DFT results

* tetragonal PtCuGa₄ (P4/mmm, #123): LAK formation enthalpy -0.36 eV per atom
* tetragonal RuCu₄Al₅ (P4/m, #83): PBEsol DOS within ~0.2 eV of EF 0.215 states/eV per atom, VRH shear modulus G 75.41 GPa, Hill Young's modulus EH 193.7 GPa, elastic stiffness coefficient c11 251.7 GPa, elastic stiffness coefficient c12 77.54 GPa, elastic stiffness coefficient c13 118.3 GPa
* monoclinic ZnPt₂Si₂ (C2/m, #12): HSE12 volume per atom 15.9 A^3/atom
* Lu2AsTe (R3m): SCAN+rVV10 formation enthalpy -1.44 eV per atom
* orthorhombic InAl₃N₄ (Amm2, #38), (001) biaxial strain, ε = -1.5%: PBEsol (remark: without LO-TO splitting) highest optical phonon frequency at Γ 752 1/cm
* orthorhombic Ta₂Ni (Fmmm, #69): HSE06 lowest ω_opt(Γ) (< 0 if imaginary) 85.48 1/cm
* Hf3TaC4 (Pmmm): rSCAN DOS within ~0.2 eV of EF 0.185 states/eV per atom
* CsRb7Te4 (Pm): PBEsol formation enthalpy -0.98 eV per atom
* orthorhombic GaAl₃P₂As₂ (Cmm2, #35): SCAN+rVV10 volume per atom 21.5 A^3/atom
* GaAl2N2P (Cm): MGGAC electron effective mass 0.34 m_e
* trigonal Mg₂Hg₂S₃Se (P3m1, #156): HSE06 (remark: without LO-TO splitting) highest optical phonon frequency at Γ 361 1/cm
* Pd8Ga (I4/mmm): HSE06 computed VBM–CBM gap 0.00 eV
* tetragonal TiCrRu₂Ir₄ (P4/mmm, #123): PET-OMat-S (machine-learned potential) elastic stiffness coefficient c44 222.9 GPa, maximum zone-centre phonon frequency ω_max of the modelled cell 245.2 1/cm, ΔH_mix relative to TiCrIr₆ (P4/mmm) and TiCrRu₆ (P4/mmm) -33.44 meV per atom, polycrystalline Poisson's ratio ν (Hill average) 0.245, polycrystalline longitudinal sound velocity 5.626 km/s, polycrystalline transverse sound velocity 3.269 km/s
* hexagonal TiRhSn (P6₃/mmc, #194): HSE06 volume per atom 16.5 A^3/atom
* cubic Ba₃SrO₄ (Pm3̄m, #221), +3% shear deformation between [110] and [001]: r2SCAN (remark: without LO-TO splitting) highest optical phonon frequency at Γ 236 1/cm
* wolframite-type GaTaO4 (P2/c): PBEsol (remark: without LO-TO splitting) highest optical phonon frequency at Γ 821 1/cm
* triclinic TaN₂F₄ (P1̄, #2), uniaxial [001] strain of +3%, laterally clamped: rVV10 lowest ω_opt(Γ) (< 0 if imaginary) 14.09 1/cm
* orthorhombic Ag₂HgPbS₂Se₂ (Fmm2, #42): MS2 (remark: doubtful: it includes the strain energy of another functional's geometry) formation enthalpy -0.07 eV per atom
* tetragonal TiRu₂RhAl₂ (P4mm, #99): PBEsol (remark: without LO-TO splitting) highest optical phonon frequency at Γ 374 1/cm
* tetragonal Ba₄SbSe₂Br (I4/mmm, #139): PBEsol (remark: doubtful) electron effective mass 0.33 m_e
* tetragonal Ga₆As₅Sb (P4̄m2, #115): r²SCAN+D3(BJ)-ATM formation enthalpy -0.39 eV per atom
* cubic Cs₂SiH₆ (Fm3̄m, #225): LDA electron effective mass 0.41 m_e
* monoclinic SrZn₂F₆ (C2/m, #12), (001) plane strained biaxially by +2.4%, remaining dimensions unchanged: SevenNet-l3i5+D3(BJ) (machine-learned potential) strain energy 7.280 meV per atom, average in-plane stress (tensile positive) 3.100 GPa
* tetragonal RbMgAgTe₂ (I4̄m2, #119), -0.5% uniaxial deformation along [001]: r2SCAN (remark: doubtful: two programs disagree under PBEsol) extraordinary minus ordinary refractive index -0.147
* NbMoSi4 (C2/m), at 3 GPa: PBEsol lowest ω_opt(Γ) (< 0 if imaginary) 199.8 1/cm
* CuAl2-type FeGe₂: TM total magnetic moment per atom 0.44 μ_B/atom
* monoclinic ScGe₂SbSe₂S₃ (Cm, #8): PET-OMat-S (machine-learned potential) (remark: doubtful: the cell and its end members may not have kept one structure) ΔH_mix relative to ScGe₂SbSe₅ (Cm) and ScGe₂SbS₅ (Cm) 4.273 meV per atom
* tetragonal BaAu₂Ga₂ (I4/mmm, #139), +2.25% uniaxial deformation along [001]: HSE06 lowest ω_opt(Γ) (< 0 if imaginary) 54.44 1/cm
* Mn2CoAl (F-43m), -1.5% biaxial strain in the (110) plane: r2SCAN (remark: doubtful: the run may have ended in a false, metastable or unconverged electronic or spin state) lowest ω_opt(Γ) (< 0 if imaginary) 167.4 1/cm
* monoclinic CaAgO₂ (C2/m, #12): r2SCAN incompressibility 106 GPa
* rhombohedral Mg₂AsH (R3̄m, #166): WC electron effective mass 0.39 m_e
* trigonal Pd₂Tl₃ (P3̄m1, #164): LDA lowest ω_opt(Γ) (< 0 if imaginary) 64.03 1/cm